methylated amorphous SiO2 (a model of SiOCH), with 2.8 Si-CH3 and 1.4 OH per nm², reaction [C4H12NSi]* + Ru(dmbd)(CO)3 → [C4H12NSi]Ru(dmbd)(CO)2* + CO (Ru(dmbd)(CO)3 = tricarbonyl(2,3-dimethylbutadiene)ruthenium) at a full inhibitor layer of bis(dimethylamino)dimethylsilane (bound by SiMe2(NMe2)2 + H* → SiC4H12N* + C2H7N; 0.7 per nm²), 1.45 nm² cell, gas at 10 Pa / transition-state theory on optB88-vdW//r2SCAN+rVV10 (remark: not checked against measurements; an unconfirmed saddle; one patch of a glass that a learned potential made; the slab may have a lower form; with estimated vibrations) / log10 of the net rate per site in s⁻¹ at 150 °C, ignoring competing reactions: -14.5 / log10 of the net rate per site in s⁻¹ at 250 °C, ignoring competing reactions: -12.2 / log10 of the net rate per site in s⁻¹ at 350 °C, ignoring competing reactions: -10.7
amorphous Si3N4, surface groups: 4.3 NH2/nm² + 4.3 NH/nm², reaction NH2* + aniline → NHPh* + NH3, lateral cell area 1.16 nm², under 10 Pa of gas / transition-state theory on ωB97M-V//r2SCAN+rVV10 (remark: r2SCAN+rVV10 missed its lab check on sticking probabilities; its edge-sharing tetrahedra may be unusually reactive; one patch of a glass that a learned potential made; the adsorbed and transition states count from slightly different forms of the surface; the slab has a lower form; with estimated vibrations) / log10 of the net rate per site in s⁻¹ at 150 °C, ignoring competing reactions: -14.3 / log10 of the net rate per site in s⁻¹ at 250 °C, ignoring competing reactions: -11.8 / log10 of the net rate per site in s⁻¹ at 350 °C, ignoring competing reactions: -10.1 / log10 of the net rate per site in s⁻¹ at 450 °C, ignoring competing reactions: -8.9
a-HfO2 (6.7 OH/nm²), reaction ethanedithiol → C2H5S2* + H* (by S-H scission; ethanedithiol = 1,2-ethanedithiol), lateral cell area 1.19 nm², under 10 Pa of gas / transition-state theory on HSE06-D3(BJ)//r2SCAN+rVV10 (remark: r2SCAN+rVV10 missed its lab check on sticking probabilities; one patch of a glass that a learned potential made; the product can fall back, so it assumes a further step that takes 1 s; with estimated vibrations) / log10 of the net rate per site in s⁻¹ at 150 °C, ignoring competing reactions: -3.4 / log10 of the net rate per site in s⁻¹ at 250 °C, ignoring competing reactions: -3.6 / log10 of the net rate per site in s⁻¹ at 350 °C, ignoring competing reactions: -5.2 / log10 of the net rate per site in s⁻¹ at 450 °C, ignoring competing reactions: -6.3
clean W(110), reaction Ru(tmm)(CO)3 → Ru(tmm)(CO)2* + CO* (Ru(tmm)(CO)3 = tricarbonyl(trimethylenemethane)ruthenium), lateral cell area 1.13 nm², under 10 Pa of gas / transition-state theory on rev-vdW-DF2//r2SCAN+rVV10 (remark: this method missed its lab check on sticking probabilities; the adsorbed molecule has a nearly broken bond; the product can fall back, so it assumes a further step that takes 1 s; with estimated vibrations) / log10 of the net rate per site in s⁻¹ at 150 °C, ignoring competing reactions: 2.4 / log10 of the net rate per site in s⁻¹ at 250 °C, ignoring competing reactions: 2.0 / log10 of the net rate per site in s⁻¹ at 350 °C, ignoring competing reactions: 1.6 / log10 of the net rate per site in s⁻¹ at 450 °C, ignoring competing reactions: 1.4
a-Al2O3 (7.2 OH/nm²), reaction O-H* + PCl3 → O-PCl2* + HCl, lateral cell area 1.11 nm², under 10 Pa of gas / transition-state theory on r2SCAN+rVV10 (remark: this method missed its lab check on sticking probabilities; a lower path may exist; includes a surface proton's move; one patch of a glass that a learned potential made; other bonds change too; the slab has a lower form) / log10 of the net rate per site in s⁻¹ at 150 °C, ignoring competing reactions: -2.6 / log10 of the net rate per site in s⁻¹ at 250 °C, ignoring competing reactions: -2.3 / log10 of the net rate per site in s⁻¹ at 350 °C, ignoring competing reactions: -2.0 / log10 of the net rate per site in s⁻¹ at 450 °C, ignoring competing reactions: -1.8
bare Cu(111), reaction Hf(MeCp)2Me(OMe) → Hf(MeCp)2(OMe)* + Me* (Hf(MeCp)2Me(OMe) = methoxo(methyl)bis(methylcyclopentadienyl)hafnium) at a full inhibitor layer of butanethiol (bound by BuSH → C4H9S* + ½ H2; 6.1 per nm²), 1.48 nm² cell, gas at 10 Pa / transition-state theory on rev-vdW-DF2//r2SCAN+rVV10 (remark: not checked against measurements; a product has no bond to the surface, and might desorb; a surface atom is drawn up, over an unknown barrier; from a constrained structure, not a true saddle; the product can fall back, so it assumes a further step that takes 1 s; with estimated vibrations) / log10 of the net rate per site in s⁻¹ at 150 °C, ignoring competing reactions: -40.1 / log10 of the net rate per site in s⁻¹ at 250 °C, ignoring competing reactions: -35.4 / log10 of the net rate per site in s⁻¹ at 350 °C, ignoring competing reactions: -32.2
bare Ru(0001), reaction Ru(EtCp)(dmpd) → C14H19Ru* + H* (by C-H scission; Ru(EtCp)(dmpd) = (2,4-dimethylpentadienyl)(ethylcyclopentadienyl)ruthenium) at a full inhibitor layer of aniline (bound by aniline → C6H6N* + ½ H2; 1.9 per nm²), 1.57 nm² cell, gas at 10 Pa / transition-state theory on optB88-vdW//r2SCAN+rVV10 (remark: not checked against measurements; assumes that the H is carried off; with estimated vibrations) / log10 of the net rate per site in s⁻¹ at 150 °C, ignoring competing reactions: 4.2 / log10 of the net rate per site in s⁻¹ at 250 °C, ignoring competing reactions: 4.1 / log10 of the net rate per site in s⁻¹ at 350 °C, ignoring competing reactions: 3.9